| Crystal | Space group | Method | Result |
|---|---|---|---|
| Y2Cu9O12 | P42/mmc | r²SCAN+U | largest atomic magnetic moment 0.60 μB; saturation magnetic polarisation Js 0.00 T; energy of the lowest non-ferromagnetic order relative to the ferromagnetic state -63.8 meV per magnetic atom |
| orthorhombic ScTiRuO₆ | #31 | r²SCAN+U | largest atomic magnetic moment 1.33 μB; saturation magnetic polarisation Js 0.00 T; energy of the lowest non-ferromagnetic order relative to the ferromagnetic state -89 meV per magnetic atom |
| rhombohedral SrCrSnAs₂ | #160 | DFT (r2SCAN) | largest atomic magnetic moment 3.53 μB; saturation magnetic polarisation Js 0.36 T; magnitude of the spin polarisation of the Fermi-level density of states 100 %; energy of the lowest non-ferromagnetic order relative to the ferromagnetic state 11 meV per magnetic atom |
| monoclinic Ti₂OsO₆ | #14 | r²SCAN+U | largest atomic magnetic moment 0.75 μB; saturation magnetic polarisation Js 0.00 T; energy of the lowest non-ferromagnetic order relative to the ferromagnetic state -135.2 meV per magnetic atom |